Simulation summary

| crystal | space group | case | method | conduction-band effective mass [m_0] |
|---|---|---|---|---|
| zircon-type ScAsO4 | - | - | r²SCAN | 0.62 |
| Cs3Na2I5 | Immm | - | r2SCAN+rVV10, without spin-orbit coupling, over all directions | 0.34 |
| Ag2BeSiS4 | #7 | carriers: electrons | HSE06 with spin-orbit coupling where it matters, over all directions | 0.28 |
| MgIn2S4 | #227 | - | HSE06 with spin-orbit coupling where it matters, over all directions | 0.40 |
| AlAsO4 | #82 | - | r2SCAN, without spin-orbit coupling, over all directions | 0.57 |
| CsHgI3 | #12 | - | r2SCAN+rVV10, without spin-orbit coupling, over all directions | 0.41 |
| Mg(ClO4)2 | P21/c | - | r2SCAN+rVV10, without spin-orbit coupling, over all directions | 0.69 |
| AgInS2 | #33 | - | HSE06 with spin-orbit coupling where it matters, over all directions | 0.17 |